First-principles data

## Mg3STe2 (Imm2)
DFT-HSE06 results
computed minimum direct energy gap: 2.944 eV

## Sn2AsSe (R-3m)
WC results
N(E) within ~0.2 eV of EF: 0.559 states/eV per atom
mean magnitude of the group velocity on the Fermi surface: 6.838 10⁵ m/s

## In2SeCl4 (I4/mmm)
DFT (LDA) results
remark: doubtful
static k value: 21.5

## CuGeBiTe (R3m)
r²SCAN+D3(BJ)-ATM results
N(E) within ~0.2 eV of EF: 0.154 states/eV per atom
mean magnitude of the group velocity on the Fermi surface: 5.391 10⁵ m/s